First-principles data

With DFT-r2SCAN, we obtain for an ordered substitutional alloy with Sb occupying 1/16 of the Ru sites in ruthenium (Ru) (space group P6₃/mmc, hexagonal) (charge-neutral Ru₁₅Sb cell with P6̄m2 symmetry, under [0001] uniaxial tensile stress, remaining stresses zero) (remark: run without spin, though a magnetic state lies lower at the highest stress) a length of the most stretched Ru–Ru bond at 10% tensile strain of 2.987 angstrom, a length of the most stretched Ru–Ru bond at 10.9% tensile strain of 3.019 angstrom and a length of the most stretched Ru–Ru bond at 12.5% tensile strain of 3.081 angstrom.